compound  case  theory  remark  result
gas-phase reaction Mg(NMe2)2 + NH3 → Mg(NH2)(NMe2) + HNMe2  -  r²SCAN-D4//PBE0-D3(BJ)  not checked against measurements; the saddle lies below the separated products; the reactants first form a complex; the barrier from the reactants' complex may be much higher  activation enthalpy at 298 K (one step, from separated reactants) -74.4 kJ/mol
gas-phase reaction InCl2(NMe2) → InHCl2 + MeN=CH2  -  PBE0-D3(BJ)  not checked against measurements  activation enthalpy at 298 K (one step) 159.9 kJ/mol; activation entropy at 298 K and 1 bar (one step) -3 J/(mol K)
gas-phase reaction Pd(hfac)2 + HF → PdF(hfac) + Hhfac  hfac: hexafluoroacetylacetonato  PBE0-D3(BJ)  not checked against measurements; the saddle lies below the separated products; the barrier from the reactants' complex may be much higher  activation enthalpy at 298 K (one step, from separated reactants) 67.5 kJ/mol; activation entropy at 298 K and 1 bar (one step, from separated reactants) -124 J/(mol K)
gas-phase conversion of MoO2F2 to MoO2ClF via protonolysis by HCl with release of HF  -  PW6B95-D3(BJ)//ωB97X-D3(BJ)  the same calculation in ωB97M-V missed its lab check on activation energies  activation enthalpy at 298 K (from separated reactants, singlet path) 38.3 kJ/mol
the gas-phase protolysis In(CH3)3 + N2H4 → In(NH2NH)(CH3)2 + CH4  -  r²SCAN-D4//ωB97X-D3(BJ)  the same calculation in ωB97M-V missed its lab check on activation energies  activation enthalpy at 298 K (from separated reactants, singlet path) 46.9 kJ/mol
gas-phase reaction GeH3(NCO) → GeH2 + HNCO  -  PBE0-D3(BJ)  not checked against measurements  activation enthalpy at 298 K (one step) 235.4 kJ/mol; activation entropy at 298 K and 1 bar (one step) 1 J/(mol K)
the gas-phase abstraction IrH(CO)4 + CH3 → Ir(CO)4 + CH4  -  r²SCAN-D4//ωB97X-D3(BJ)  the same calculation in ωB97M-V missed its lab check on activation energies; strong spin-orbit coupling is left out  activation enthalpy at 298 K (from separated reactants, doublet path) -4.1 kJ/mol
the gas-phase reaction VO(OtBu)3 → VO(OH)(OtBu)2 + Me2C=CH2  -  r²SCAN-D4//PBE0-D3(BJ)  not checked against measurements  activation enthalpy at 298 K (one step) 201.9 kJ/mol